Computed values

AlGaInP3 [Cm, No. 8], ε_biax = -1.6% in the (100) plane by rev-vdW-DF2 => harmonic mean of the directional hole effective masses 0.261 m0
barium iron niobate [P4/mmm, No. 123], P4/mmm atomic arrangement with 33% mixed pairs by RPBE (remark: not the ground state) => volume per atom 14.2 A^3/atom
TiNbC2 [P4/mmm] by PBEsol => length of lattice vector a 3.099 Å, c 4.374 Å, volumetric mass density 6.513 g/cm^3, average distance from each atom to its closest neighbor 2.187 Å, minimum first-shell coordination distance d_min of C 2.187 Å, maximum first-shell bond length around carbon 2.192 Å
MoCoS2Se2, freestanding sheet, uniaxial strain of -3% in the sheet plane, transverse to the shortest primitive vector by PBEsol => total magnetic moment per atom 0.16 Bohr magnetons per atom
Sn2Ge2SeS2Te [Pm], Pm order with 67% unlike pairs by PBEsol => length of lattice vector a 4.525 Å, b-axis lattice constant 3.950 Å, c 10.88 Å, volumetric mass density 5.579 g/cm^3, average distance from each atom to its closest neighbor 2.577 Å
B2PSb [R3m, No. 160] by PET-MAD-S 1.6 (machine-learned potential) => volume per atom 14.7 A^3/atom
W2TiN3 [I4/mmm, No. 139] by r²SCAN+SOC => volume per atom 10.2 A^3/atom
VHfN2 [P4/mmm, No. 123], magnetic moments reversed on every other (100) plane by PBEsol => average DOS within approximately ±0.4 eV of the Fermi level 0.565 states/eV per atom, energy difference E − E_FM (reference initialized as FM) -35.37 meV per V atom
Sn3Cd3Ba2Li2 [Cm, No. 8], ε_biax = -0.75% in the (100) plane by PBEsol (remark: doubtful: the k-mesh, or the interpolation on it, may be too coarse) => maximum first-shell bond length around tin 3.025 Å, strain perpendicular to the (100) plane 0.865 %
CoEuGe [Pnma, No. 62] by PBE+U => volume per atom 19.0 A^3/atom
FeRh [Cmmm, No. 65] by LDA => average DOS within approximately ±0.2 eV of the Fermi level 1.396 states/eV per atom, average band velocity magnitude at E_F 3.527 10⁵ m/s, spin polarisation near the Fermi level -18.78 %, largest on-site spin moment 2.519 μ_B [experiment: FeRh (CsCl type, Pm-3m): ordered moment = 3.2 μB (for Fe, ferromagnetic phase, neutron diffraction)]
Li2IrO3 [C2/m] by LDA => total magnetic moment per atom 0.17 Bohr magnetons per atom
Ti3CN2 [P21/m, No. 11], -3% biaxial (001) strain at constant perpendicular cell length by PBE => average DOS within approximately ±0.4 eV of the Fermi level 0.337 states/eV per atom, strain energy 39.39 meV per atom, average in-plane normal stress (+ tensile, − compressive) -22.69 GPa
GeSc2TiO6 [R3, No. 146], ε_biax = +2% in the (0001) plane by PET-OMAD-S+D3(BJ) (machine-learned potential) => strain energy 7.602 meV per atom, average in-plane normal stress (+ tensile, − compressive) 5.530 GPa
Sc3Y2Al3N8 [Cm], on the lattice of Sc3In2Al3N8 by r2SCAN => average electron effective mass 0.50 m0
MoTiSi2 [P21/m, No. 11] by WC => average DOS within approximately ±0.2 eV of the Fermi level 0.550 states/eV per atom
Ti3W3Ru7 [R3m], +2.4% biaxial strain in the (0001) plane by PBEsol => computed VBM–CBM gap 0.00 eV
WMoS3Se [P3m1], at 3 GPa by PBE+D3(BJ) (remark: without LO-TO splitting) => top zone-centre optical mode 451 cm-1
iron arsenic sulfide [P21/c, No. 14], under +6.75% shear between [100] and [010] by PBEsol (remark: doubtful) => average electron effective mass 2.94 m0
SnTiSr2O6 [I4/m, No. 87], keeping the Sr2HfSnO6 lattice by PBE => computed direct band gap 2.572 eV
GaInPSb [R3m, No. 160], -1.5% biaxial (0001) strain at constant perpendicular cell length by B3LYP => computed VBM–CBM gap 0.00 eV
ScB3N4 [Imm2, No. 44] by PBE+D3(BJ) => formation enthalpy -0.45 eV atom⁻¹
Ni2Co4MoTa [Amm2, No. 38], ε_biax = +1.6% in the (010) plane by PET-OMat-S (machine-learned potential) => volume per atom 12.1 A^3/atom
tetrataenite (FeNi), ε_biax = +2.4% in the (001) plane by PBEsol => average DOS within approximately ±0.2 eV of the Fermi level 0.657 states/eV per atom, average band velocity magnitude at E_F 4.518 10⁵ m/s, spin polarisation near the Fermi level -48.07 %, largest on-site spin moment 2.600 μ_B, strain energy 10.23 meV per atom, average in-plane normal stress (+ tensile, − compressive) 5.997 GPa [experiment: unstrained Fe0.5Ni0.5 (alloy, Fm-3m): ordered moment = 2.54 μB (single crystal, for Fe, 300 K, disordered, neutron scattering)]
beryllium telluride [Fm-3m, No. 225] by r2SCAN => formation enthalpy 0.12 eV atom⁻¹
Al5In2 [R-3m, No. 166] by PBE => volume per atom 19.8 A^3/atom
Ga2In2Se3Te [P3m1, No. 156] by PET-OMat-S+D3(BJ) (machine-learned potential) => bulk modulus K 28 GPa
ordered Cd0.5Zn0.5Te [P3m1, No. 156], uniaxial strain ∥ [1-100]: +1.6% by GLLB-SC => harmonic mean of the directional hole effective masses 0.243 m0
Hf3C2N [C2/m, No. 12], ε_biax = +1.5% in the (010) plane by r2SCAN => maximum first-shell bond length around hafnium 2.345 Å, strain perpendicular to the (010) plane -0.662 %
B4 magnesium selenide by PBEsol => volume per atom 26.1 A^3/atom
bcc sodium by PBE => average DOS within approximately ±0.2 eV of the Fermi level 0.468 states/eV per atom, average band velocity magnitude at E_F 10.50 10⁵ m/s
Zn4W3Hf3 [Amm2, No. 38] by LAK (remark: doubtful: it includes the strain energy of another functional's geometry) => formation enthalpy 0.18 eV atom⁻¹